Simulation summary

Formula & Symmetry & System & Method & Remark & Formation energy [eV/atom] \\
\hline
Ti2SSe3 & Pmm2 & - & LDA & doubtful: it includes the strain energy of another functional's geometry & -1.04 \\
MgCdTe$_{2}$ & No. 8 & Cm-ordered, unlike-pair fraction 54% & r2SCAN & - & -0.81 \\
WMo$_{3}$O$_{8}$ & No. 71 & - & PBEsol & - & -2.03 \\
AlSn & No. 187 & - & MACE-MPA-0 (machine-learned potential) & - & 0.15 \\
HfTa$_{3}$Nb$_{4}$ & No. 65 & - & MACE-MPA-0 (machine-learned potential) & - & 0.03 \\
Hf$_{2}$MoSe$_{3}$Te$_{3}$ & No. 156 & - & SevenNet-l3i5 (machine-learned potential) & doubtful: it includes the strain energy of another functional's geometry & -0.79 \\
GdSb$_{2}$O$_{4}$Cl & No. 123 & - & PBEsol & - & -2.12 \\
Cd$_{3}$Y$_{3}$AgCuZn & No. 174 & - & r2SCAN & - & -0.38 \\